DFT results

fluorinated m-HfO2(-111), F areal density 18.3 × 10¹⁴ cm⁻², reaction Hf* + F* + CH3COOH(g) → Hf(CH3COO)* + HF(g) at a top Hf atom (originally bonded to already come out onto the surface, 6.3 Å from its site, and has 6 F), restructured surface, 1.31 nm² supercell
functional: rev-vdW-DF2//r2SCAN+rVV10
remark: not checked against measurements; a state may be metastable; the surface has many rebuilt forms, and lower ones may exist; the surface is metastable, as it has a lower form
ΔE_uptake of the ligand: -0.07 eV

amorphous Al2O3 with 7.2 F per nm², reaction Al* + F* + CH3OH(g) → Al(OCH3)* + HF(g) at a top Al atom (originally bonded to 2 O and 2 F), 1.11 nm² cell
functional: RPBE//r2SCAN+rVV10
remark: not checked against measurements; one patch of a glass that a learned potential made; the surface is metastable, as it has a lower form
ΔE_uptake of the ligand: 0.70 eV

α-AlF3(01-12) (CN = 5 site), reaction Al(acac)2* + F* + Sn(acac)2(g) → Al(acac)3* + SnF(acac)(g) at a top Al atom (originally bonded to 5 F), surface unit cell of 1.92 nm²
functional: ωB97M-V//r2SCAN+rVV10
remark: not checked against measurements; a state may be metastable
ΔE_uptake of the ligand: 1.23 eV